First-principles data

* Cu3AgLa2As4 (space group P-4m2, #115), V_As^{×} defect (site 3 of 3), 30-atom simulation cell, with respect to the elemental phases: hybrid DFT (HSE06) (remark: doubtful: it includes the strain energy of another functional's geometry) formation energy 2.37 eV
* PtCs2F4Cl2 (100) surface (space group I4/mmm, #139), 13.9 Å slab: hybrid DFT (HSE06) surface energy 0.13 J/m2
* Bi4U3 (space group I-43d, #220), Pb_Bi defect, doped with 12.5% lead: DFT (PBEsol) lattice constant a 9.215 Å, mean distance from the doped site to its 9 nearest neighbours 3.290 Å, change in volume per atom -0.011 %
* NiTaGe (100) surface (space group Pnma, #62), 6.2 Å slab: hybrid DFT (HSE06) (remark: doubtful: it includes the strain energy of another functional's geometry) surface energy 2.96 J/m2